First-principles data

With harmonic transition-state theory on RPBE//rev-vdW-DF2, we obtain for the reaction TiBr4* + Al* → TiBr3* + AlBr* on Al-terminated γ-TiAl(110) a log10 of the forward rate constant in s⁻¹ (200 °C, per site at unit coverages) of 11.0, a log10 of the forward rate constant in s⁻¹ (300 °C, per site at unit coverages) of 11.2 and a log10 of the forward rate constant in s⁻¹ (400 °C, per site at unit coverages) of 11.4.

Calculations on the reaction RuCp(CO)2* → RuCp(CO)* + CO* on Ru(10-15) with harmonic transition-state theory on r2SCAN+rVV10//rev-vdW-DF2 (remark: the same calculation in rev-vdW-DF2 missed its lab check on barriers) yield a log10 of the forward rate constant in s⁻¹ (200 °C) of 12.1, a log10 of the forward rate constant in s⁻¹ (300 °C) of 12.2, a log10 of the forward rate constant in s⁻¹ (400 °C) of 12.3 and a log10 of the backward rate constant in s⁻¹ (300 °C, per site at unit coverages) of 6.6.

Calculations on cleavage of CCCC* into 2 C2* on Si-terminated MoSi₂(112) in its tetragonal phase with harmonic transition-state theory on optB88-vdW//rev-vdW-DF2 (remark: the same calculation in rev-vdW-DF2 missed its lab check on barriers; the saddle has no imaginary mode on a rigid slab; the surface itself rearranges; the barrier may be too low, as DFT didn't follow the whole path) yield a log10 of the forward rate constant in s⁻¹ (200 °C) of -4.4, a log10 of the forward rate constant in s⁻¹ (300 °C) of -1.1, a log10 of the forward rate constant in s⁻¹ (400 °C) of 1.2 and a log10 of the backward rate constant in s⁻¹ (300 °C, per site at unit coverages) of 5.9.

With harmonic transition-state theory on r2SCAN+rVV10//rev-vdW-DF2, we obtain for hfac* + HCOOH* → Hhfac* + HCOO* on Rh(111) (Hhfac: hexafluoroacetylacetone (enol), hfac: hexafluoroacetylacetonate) (remark: the same calculation in rev-vdW-DF2 missed its lab check on barriers; a lower minimum lies just before the saddle; the slab's lower magnetic state isn't used) a log10 of the forward rate constant in s⁻¹ (200 °C, per site at unit coverages) of 13.0, a log10 of the forward rate constant in s⁻¹ (300 °C, per site at unit coverages) of 13.1 and a log10 of the forward rate constant in s⁻¹ (400 °C, per site at unit coverages) of 13.1.

With harmonic transition-state theory on rev-vdW-DF2, we obtain for SiH₂I* → SiHI* + H* on the Si-terminated tetragonal WSi₂(112) surface (remark: this method missed its lab check on barriers) a log10 of the forward rate constant in s⁻¹ (200 °C) of 7.6, a log10 of the forward rate constant in s⁻¹ (300 °C) of 8.4, a log10 of the forward rate constant in s⁻¹ (400 °C) of 8.9 and a log10 of the backward rate constant in s⁻¹ (300 °C, per site at unit coverages) of 4.8.

Calculations on the reaction CH3CH2CH* → CH3CH2C* + H* on Si-terminated TiSi(210) (axes b < c < a) with harmonic transition-state theory on rev-vdW-DF2 (remark: this method missed its lab check on barriers) yield a log10 of the forward rate constant in s⁻¹ (200 °C) of 4.8, a log10 of the forward rate constant in s⁻¹ (300 °C) of 6.3, a log10 of the forward rate constant in s⁻¹ (400 °C) of 7.4 and a log10 of the backward rate constant in s⁻¹ (300 °C, per site at unit coverages) of 8.8.

With harmonic transition-state theory on rev-vdW-DF2, we obtain for the surface step CHCHCHO* + O* → CHCHCO* + OH* on the (111) face of copper (remark: this method missed its lab check on barriers) a log10 of the forward rate constant in s⁻¹ (200 °C, per site at unit coverages) of 1.8, a log10 of the forward rate constant in s⁻¹ (300 °C, per site at unit coverages) of 3.8, a log10 of the forward rate constant in s⁻¹ (400 °C, per site at unit coverages) of 5.1 and a log10 of the backward rate constant in s⁻¹ (300 °C, per site at unit coverages) of 2.1.

With harmonic transition-state theory on r2SCAN+rVV10//rev-vdW-DF2, we obtain for SiHN(CH₃)₂* dissociation to SiN(CH₃)₂* + H* over Si-terminated HfSi(210) (lattice constants b < c < a) (remark: the same calculation in rev-vdW-DF2 missed its lab check on barriers) a log10 of the forward rate constant in s⁻¹ (200 °C) of 6.6, a log10 of the forward rate constant in s⁻¹ (300 °C) of 7.8, a log10 of the forward rate constant in s⁻¹ (400 °C) of 8.6 and a log10 of the backward rate constant in s⁻¹ (300 °C, per site at unit coverages) of 10.2.